[HSE06 on r2SCAN geometries] amorphous InGaZnO4, O atom (bonded to 2 In and 1 Ga; 3.98 Å from the defect) at an O vacancy (charge 0; the missing O was bonded to 1 In, 1 Ga and 2 Zn; nearest metals In at 1.7 Å, Ga at 1.7 Å, Zn at 2.4 Å, Zn at 2.8 Å and In at 3.6 Å) (remark: such values missed their lab check; a learned potential made the glass): ¹⁷O quadrupole coupling constant (C_Q) = 4.78 MHz